When orthorhombic AsDyS in Pnma is calculated with GGA-PBE, the crystal density is 7.14 g cm⁻³, the energy above the convex hull of competing phases is -63 meV/atom and the density of states at the Fermi level is 0.01 per eV per atom.
When tetragonal ordered GdMg0.5Zn0.5 in P4/mmm is calculated with GGA-PBE, the crystal density is 6.51 g cm⁻³, the cohesive energy is 2.72 eV/atom and the density of states at the Fermi level is 1.09 per eV per atom.
Experimentally, AgGaTe2 (I-42d) has a density of 6.05 g/cm³ (chalcopyrite, X-ray) and a cohesive energy of 2.81 eV per atom (mass spectrometry). When AgGaTe2 in I-42d is calculated with r2SCAN+rVV10, the crystal density is 5.96 g cm⁻³, the energy above the convex hull of competing phases is -25 meV/atom and the cohesive energy is 3.10 eV/atom.
We ran r²SCAN on NaCuS in Pnma and found that its crystal density is 2.95 g cm⁻³, its energy above the convex hull of competing phases is 12 meV/atom and its cohesive energy is 3.44 eV/atom.
We ran r²SCAN on Li2SrCdAs2 in Pmc21 and found that its crystal density is 4.56 g cm⁻³ and its cohesive energy is 2.85 eV/atom.
When trigonal H7MgTi8 in P-3m1 is calculated with GGA-PBE, the crystal density is 4.11 g cm⁻³, the energy above the convex hull of competing phases is 60 meV/atom, the cohesive energy is 3.99 eV/atom and the density of states at the Fermi level is 0.90 per eV per atom.
We ran r2SCAN+rVV10 on rhombohedral PSN in R3m and found that its crystal density is 7.91 g cm⁻³ and its cohesive energy is 6.00 eV/atom.
We ran r²SCAN on ZrCoAs in Pnma and found that its crystal density is 8.29 g cm⁻³, its energy above the convex hull of competing phases is 35 meV/atom, its cohesive energy is 5.28 eV/atom and its density of states at the Fermi level is 0.16 per eV per atom.
We ran r2SCAN+U on tetragonal lithium zinc orthosilicate in I-42m and found that its crystal density is 3.56 g cm⁻³ and its energy above the convex hull of competing phases is 15 meV/atom.
We ran r²SCAN on Mg4CdZnN4 in Cmmm and found that its crystal density is 3.31 g cm⁻³, its energy above the convex hull of competing phases is 67 meV/atom and its cohesive energy is 3.43 eV/atom.
When orthorhombic Al4Ir2Mn in Immm is calculated with r²SCAN, the crystal density is 8.77 g cm⁻³, the energy above the convex hull of competing phases is 192 meV/atom, the cohesive energy is 5.14 eV/atom and the density of states at the Fermi level is 0.36 per eV per atom.
When orthorhombic Ba3O3Si in Cmce is calculated with r²SCAN, the crystal density is 5.30 g cm⁻³, the energy above the convex hull of competing phases is 17 meV/atom and the cohesive energy is 5.27 eV/atom.
We ran GGA-PBE on NbS in P-6m2 and found that its crystal density is 6.62 g cm⁻³, its energy above the convex hull of competing phases is 75 meV/atom, its cohesive energy is 5.96 eV/atom and its density of states at the Fermi level is 0.66 per eV per atom.
Experiment gives HgO (Pnma) a cohesive energy of 2.0797 eV per atom (enthalpy of atomisation at 298.15 K). Experiment gives HgO (montroydite, orthorhombic, Pnma) a density of 11.1 g/cm³ (277 K). When HgO in R-3 is calculated with r2SCAN+rVV10, the crystal density is 9.61 g cm⁻³, the energy above the convex hull of competing phases is 76 meV/atom and the cohesive energy is 2.17 eV/atom.
We ran GGA-PBE on tetragonal lithium cesium tungstate in I-4 and found that its crystal density is 4.03 g cm⁻³, its energy above the convex hull of competing phases is 65 meV/atom and its cohesive energy is 5.55 eV/atom.
When Cs2PbHgCl6 in P21/m is calculated with r2SCAN+rVV10, the crystal density is 4.68 g cm⁻³, the energy above the convex hull of competing phases is 8 meV/atom and the cohesive energy is 2.99 eV/atom.
When monoclinic Ba2Cr2Fe4O11 in C2 is calculated with r2SCAN+U, the crystal density is 4.83 g cm⁻³ and the energy above the convex hull of competing phases is 6 meV/atom.
When LiNi2Ga in Fm-3m is calculated with GGA-PBE, the crystal density is 6.96 g cm⁻³, the energy above the convex hull of competing phases is -43 meV/atom, the cohesive energy is 3.77 eV/atom and the density of states at the Fermi level is 0.70 per eV per atom.
We ran r²SCAN on tetragonal FMnO in I41/a and found that its crystal density is 4.39 g cm⁻³, its energy above the convex hull of competing phases is 39 meV/atom and its cohesive energy is 4.73 eV/atom.
When rhombohedral Ga2P2Sr in R-3m is calculated with r²SCAN, the crystal density is 4.29 g cm⁻³, the energy above the convex hull of competing phases is 12 meV/atom and the cohesive energy is 3.64 eV/atom.
We ran r2SCAN+U on triclinic F5Fe2 in P-1 and found that its crystal density is 4.05 g cm⁻³ and its energy above the convex hull of competing phases is 32 meV/atom.
We ran r²SCAN on orthorhombic CsS3YZn in Cmcm and found that its crystal density is 3.87 g cm⁻³, its energy above the convex hull of competing phases is -23 meV/atom and its cohesive energy is 4.30 eV/atom.
When monoclinic Li2O4Rb2Sn in C2/m is calculated with r²SCAN, the crystal density is 4.99 g cm⁻³, the energy above the convex hull of competing phases is 18 meV/atom and the cohesive energy is 3.97 eV/atom.
We ran r2SCAN+rVV10 on orthorhombic rubidium metaarsenite in Ibam and found that its crystal density is 3.77 g cm⁻³, its energy above the convex hull of competing phases is 30 meV/atom and its cohesive energy is 4.05 eV/atom.